Within GGA-PBEsol, Ruddlesden-Popper-type Sr$_4$Ti$_3$O$_{10}$ ((001) film at -1% biaxial strain, space group Cmce, the ideal Ruddlesden-Popper cell's axes a ≤ b, single domain at 0 K and fixed strain) (remark: the same calculation in r2SCAN+rVV10 missed its lab check) is found to have a mean static relative permittivity of 121, an out-of-plane static dielectric constant of 45.8, a static relative permittivity along the a axis of 159, a b-axis static dielectric constant of 159 and a static dielectric constant along c of 45.8.
germanium-alloyed rutile TiO$_2$ containing 1 Ge in place of Ti per 16 formula units (stress-free, space group Fmmm, the ideal rutile cell's axes a ≤ b, single domain at 0 K and fixed strain) was studied in DFT-LDA (remark: the same calculation in r2SCAN+rVV10 missed its lab check; functionals disagree over twofold along one direction; undoped rutile TiO2 comes out much too soft), where its mean static relative permittivity equals 176, its static relative permittivity along the a axis equals 146, its b-axis static dielectric constant equals 146 and its static dielectric constant along c equals 236.
Within r2SCAN+rVV10, La–Si co-doped polar o-phase Hf$_{0.5}$Zr$_{0.5}$O$_2$ (Pca2_1) with La on 6.25% and Si on 3.12% of cation sites, compensated by vacancies on 1.56% of O sites (stress-free, one quasi-random Zr15Hf14La2SiO63 cell) is found to have an average low-frequency dielectric constant at constant strain of 24.0, a low-frequency dielectric constant along [100], the long axis, at constant strain of 20.8, an ε$_b$ at fixed strain (static) of 25.8 and a polar-axis (c) static dielectric constant, strain-clamped of 25.6.
Within GGA-PBEsol, an anatase TiO$_2$ supercell of 8 formula units with 1 Ti replaced by La and 1 Li added interstitially (lowest arrangement found, stress-free, space group P1, the ideal anatase cell's axes a ≤ b, single domain at 0 K and fixed strain) (remark: the same calculation in r2SCAN+rVV10 missed its lab check; the cell is polar, so this may be a frozen ferroelectric's response) is found to have a mean static relative permittivity of 37.4, a static relative permittivity along the a axis of 33.3, a b-axis static dielectric constant of 54.2 and a static dielectric constant along c of 24.7.
Ruddlesden-Popper Sr3Ti2O7 with 4 Ba for Sr in 2 formula units (lowest arrangement found, stress-free, space group I4/mmm, the ideal Ruddlesden-Popper cell's axes a ≤ b, single domain at 0 K and fixed strain) was studied in DFT-LDA (remark: the same calculation in r2SCAN+rVV10 missed its lab check; a very soft mode makes the permittivity uncertain along one axis; functionals disagree over twofold along one direction; functionals disagree on whether it's polar), where its mean static relative permittivity equals 730, its static relative permittivity along the a axis equals 1080, its b-axis static dielectric constant equals 1080 and its static dielectric constant along c equals 27.2.
Within DFT-LDA, polar orthorhombic (Pca21) Hf0.5Zr0.5O2 with Gd on 6.25% of the cation sites and compensating vacancies on 1.56% of the O sites ((001) film at -3% biaxial strain, one quasi-random Hf15Zr15Gd2O63 cell) (remark: not checked against measurements) is found to have an average low-frequency dielectric constant at constant strain of 22.0, a static dielectric constant perpendicular to the film plane at constant strain of 25.3, a mean optical dielectric constant of 5.30, a low-frequency dielectric constant along [100], the long axis, at constant strain of 18.5, an ε$_b$ at fixed strain (static) of 22.4 and a polar-axis (c) static dielectric constant, strain-clamped of 25.3.
HfO$_2$, tetragonal, S.G. P42/nmc, 9.38% of cation sites occupied by Ti (stress-free, one quasi-random Hf29Ti3O64 cell) was studied in r2SCAN+rVV10 (remark: this method missed its lab check; the tetragonal cell is distorted, and is tetragonal only on average; the cell is held, and may deform if free; linear only in small fields), where its average low-frequency dielectric constant at constant strain equals 47.2, its minimum principal value of the static relative permittivity tensor at fixed strain equals 18.2, its median principal value of the static relative permittivity tensor, constant strain equals 53.2 and its maximum principal static dielectric constant, strain-clamped equals 70.3.
m-ZrO$_2$ (space group P21/c) with substitutional Y at 12.5% and Ge at 6.25% of cation sites plus charge-compensating vacancies at 3.12% of O sites (stress-free, one quasi-random Zr26Y4Ge2O62 cell) was studied in r2SCAN+rVV10, where its average low-frequency dielectric constant at constant strain equals 18.8, its minimum principal value of the static relative permittivity tensor at fixed strain equals 16.5, its median principal value of the static relative permittivity tensor, constant strain equals 19.2 and its maximum principal static dielectric constant, strain-clamped equals 20.7.
the 8-formula-unit SrTiO$_3$ perovskite supercell with 5 Ca substituted for Sr (one quasi-random cell, stress-free, space group Pm, pseudocubic axes a ≤ b ≤ c, single domain at 0 K and fixed strain) was studied in r2SCAN+rVV10 with PBEsol's Born charges and ε∞ (remark: this method missed its lab check; the perovskite cell's tilts and polarity may come from its cation order; the cell is polar, so this may be a frozen ferroelectric's response; omits the quantum motion that keeps real SrTiO3 non-polar), where its mean static relative permittivity equals 209, its static relative permittivity along the a axis equals 338, its b-axis static dielectric constant equals 146 and its static dielectric constant along c equals 143.
monoclinic HfO$_2$, space group P21/c, doped with scandium (6.25% of cation sites) and containing 1.56% compensating oxygen vacancies (clamped to the polar phase's (001) plane at 0% biaxial strain, in its own lowest orientation, one quasi-random Hf30Sc2O63 cell) was studied in GGA-PBEsol (remark: not checked against measurements), where its average low-frequency dielectric constant at constant strain equals 18.0, its out-of-plane static permittivity at fixed strain, long axis along the film normal and twofold axis in plane equals 15.4, its mean optical dielectric constant equals 4.94, its minimum principal value of the static relative permittivity tensor at fixed strain equals 15.0, its median principal value of the static relative permittivity tensor, constant strain equals 19.2 and its maximum principal static dielectric constant, strain-clamped equals 19.8.
Within DFT-LDA, TiO$_2$:Al,F (rutile, 1 Al_Ti + 1 F_O in 8 f.u.) (lowest arrangement found, (001) film at 0% biaxial strain, space group Cm, the ideal rutile cell's axes a ≤ b, single domain at 0 K and fixed strain) (remark: the same calculation in r2SCAN+rVV10 missed its lab check; undoped rutile TiO2 comes out much too soft) is found to have a mean static relative permittivity of 94.8, an out-of-plane static dielectric constant of 114, a static relative permittivity along the a axis of 85.2, a b-axis static dielectric constant of 85.2 and a static dielectric constant along c of 114.
Within HSE, monoclinic (P21/c) HfO$_2$ with Al on 12.5% of cation sites and F on 6.25% of anion sites (stress-free, one quasi-random Hf28Al4O60F4 cell) is found to have an average low-frequency dielectric constant at constant strain of 16.9, a minimum principal value of the static relative permittivity tensor at fixed strain of 14.4, a median principal value of the static relative permittivity tensor, constant strain of 17.5 and a maximum principal static dielectric constant, strain-clamped of 18.9.
6.25 cat.% La-doped tetragonal Hf$_{0.5}$Zr$_{0.5}$O$_2$ (P42/nmc) with 1.56% compensating plus 3.12% uncompensated vacancies on the O sites (stress-free, one quasi-random Hf15Zr15La2O61 cell) was studied in DFT-LDA (remark: the same calculation in r2SCAN+rVV10 missed its lab check; the tetragonal cell is distorted, and is tetragonal only on average), where its average low-frequency dielectric constant at constant strain equals 34.1, its minimum principal value of the static relative permittivity tensor at fixed strain equals 24.5, its median principal value of the static relative permittivity tensor, constant strain equals 34.3 and its maximum principal static dielectric constant, strain-clamped equals 43.6.
Within GGA-PBEsol, perovskite-structured SrTiO$_3$ ((111) film clamped to the lattice of SrIrO3, space group Cc, pseudocubic axes a ≤ b ≤ c, single domain at 0 K and fixed strain) (remark: the same calculation in r2SCAN+rVV10 missed its lab check; functionals disagree over twofold along one direction; functionals disagree on how polar it is; the cell is polar, so this may be a frozen ferroelectric's response; its symmetry isn't settled; omits the quantum motion that keeps real SrTiO3 non-polar) is found to have a mean static relative permittivity of 239, an out-of-plane static dielectric constant of 159, a static relative permittivity along the a axis of 149, a b-axis static dielectric constant of 284 and a static dielectric constant along c of 284.
monoclinic (P21/c) HfO2 with Y on 6.25% of the cation sites and compensating vacancies on 1.56% of the O sites (clamped to the polar phase's (001) plane at -3% biaxial strain, in its own lowest orientation, one quasi-random Hf30Y2O63 cell) was studied in r2SCAN+rVV10 (remark: not checked against measurements), where its average low-frequency dielectric constant at constant strain equals 16.2, its out-of-plane static permittivity at fixed strain, long axis along the film normal and twofold axis in plane equals 14.4, its mean optical dielectric constant equals 4.58, its minimum principal value of the static relative permittivity tensor at fixed strain equals 14.1, its median principal value of the static relative permittivity tensor, constant strain equals 16.8 and its maximum principal static dielectric constant, strain-clamped equals 17.8.
Within r²SCAN, Nd-doped tetragonal (P42/nmc) ZrO$_2$ with Nd on 6.25% of cation sites and compensating vacancies on 1.56% of O sites (stress-free, one quasi-random Zr30Nd2O63 cell) (remark: the same calculation in r2SCAN+rVV10 missed its lab check; the cell is held, and may deform if free) is found to have an average low-frequency dielectric constant at constant strain of 50.8, a minimum principal value of the static relative permittivity tensor at fixed strain of 22.0, a median principal value of the static relative permittivity tensor, constant strain of 59.8 and a maximum principal static dielectric constant, strain-clamped of 70.7.
Within GGA-PBEsol, anatase TiO2 with 4 In for Ti and 2 O vacancies in 8 formula units (lowest arrangement found, stress-free, space group C2/m, the ideal anatase cell's axes a ≤ b, single domain at 0 K and fixed strain) (remark: the same calculation in r2SCAN+rVV10 missed its lab check; the anatase cell is partly reconstructed) is found to have a mean static relative permittivity of 14.0, a static relative permittivity along the a axis of 11.6, a b-axis static dielectric constant of 14.5 and a static dielectric constant along c of 16.0.
Within DFT-LDA, polar orthorhombic (Pca21) Hf0.5Zr0.5O2 with Ga on 12.5% of the cation sites and compensating vacancies on 3.12% of the O sites ((001) film at +2% biaxial strain, one quasi-random Hf14Zr14Ga4O62 cell) (remark: not checked against measurements; the polar phase is strongly distorted) is found to have an average low-frequency dielectric constant at constant strain of 25.6, a static dielectric constant perpendicular to the film plane at constant strain of 28.1, a mean optical dielectric constant of 5.14, a low-frequency dielectric constant along [100], the long axis, at constant strain of 21.0, an ε$_b$ at fixed strain (static) of 27.8 and a polar-axis (c) static dielectric constant, strain-clamped of 28.1.
m-HfO$_2$ (space group P21/c) with substitutional La at 6.25% and Gd at 6.25% of cation sites plus charge-compensating vacancies at 3.12% of O sites (stress-free, one quasi-random Hf28La2Gd2O62 cell) was studied in HSE, where its average low-frequency dielectric constant at constant strain equals 18.4, its minimum principal value of the static relative permittivity tensor at fixed strain equals 16.0, its median principal value of the static relative permittivity tensor, constant strain equals 19.0 and its maximum principal static dielectric constant, strain-clamped equals 20.2.
monoclinic Hf$_{0.5}$Zr$_{0.5}$O$_2$, space group P21/c, doped with magnesium (3.12% of cation sites) and containing 1.56% compensating oxygen vacancies (clamped to the polar phase's (001) plane at -1% biaxial strain, in its own lowest orientation, one quasi-random Zr16Hf15MgO63 cell) was studied in DFT-LDA (remark: not checked against measurements), where its average low-frequency dielectric constant at constant strain equals 17.6, its out-of-plane static permittivity at fixed strain, long axis along the film normal and twofold axis in plane equals 15.0, its mean optical dielectric constant equals 5.09, its minimum principal value of the static relative permittivity tensor at fixed strain equals 14.7, its median principal value of the static relative permittivity tensor, constant strain equals 18.6 and its maximum principal static dielectric constant, strain-clamped equals 19.6.
La-substituted rutile TiO$_2$ (12-f.u. supercell, 2 La_Ti, 1 oxygen vacancy) (lowest arrangement found, stress-free, space group P1, the ideal rutile cell's axes a ≤ b, single domain at 0 K and fixed strain) was studied in GGA-PBEsol (remark: the same calculation in r2SCAN+rVV10 missed its lab check; the rutile cell is probably only metastable; the rutile cell is partly reconstructed; the rutile cell can't hold a distortion that may lower it; the cell is polar, so this may be a frozen ferroelectric's response; undoped rutile TiO2 comes out much too soft), where its mean static relative permittivity equals 50.9, its static relative permittivity along the a axis equals 43.2, its b-axis static dielectric constant equals 70.9 and its static dielectric constant along c equals 38.5.
Within r2SCAN+rVV10, m-ZrO$_2$ (space group P21/c) with substitutional La at 3.12% and Y at 3.12% of cation sites plus charge-compensating vacancies at 1.56% of O sites (stress-free, one quasi-random Zr30LaYO63 cell) is found to have an average low-frequency dielectric constant at constant strain of 20.1, a minimum principal value of the static relative permittivity tensor at fixed strain of 16.8, a median principal value of the static relative permittivity tensor, constant strain of 21.2 and a maximum principal static dielectric constant, strain-clamped of 22.3.
monoclinic (P21/c) Hf0.5Zr0.5O2 with Ba on 3.12% of the cation sites and compensating vacancies on 1.56% of the O sites (clamped to the polar phase's (001) plane at +2% biaxial strain, in its own lowest orientation, one quasi-random Zr16Hf15BaO63 cell) was studied in r2SCAN+rVV10 (remark: not checked against measurements), where its average low-frequency dielectric constant at constant strain equals 18.8, its strain-clamped static permittivity along the film normal, with both the long axis and the twofold axis in the plane of the film equals 20.9, its mean optical dielectric constant equals 4.69, its minimum principal value of the static relative permittivity tensor at fixed strain equals 15.9, its median principal value of the static relative permittivity tensor, constant strain equals 19.4 and its maximum principal static dielectric constant, strain-clamped equals 21.0.
polar o-ZrO$_2$ with 6.25% of the cations replaced by Ge ((111) film at 0% biaxial strain, one quasi-random Zr30Ge2O64 cell) was studied in GGA-PBEsol (remark: not checked against measurements), where its average low-frequency dielectric constant at constant strain equals 27.6, its static dielectric constant perpendicular to the film plane at constant strain equals 28.8, its mean optical dielectric constant equals 5.46, its low-frequency dielectric constant along [100], the long axis, at constant strain equals 21.7, its ε$_b$ at fixed strain (static) equals 30.2 and its polar-axis (c) static dielectric constant, strain-clamped equals 30.8.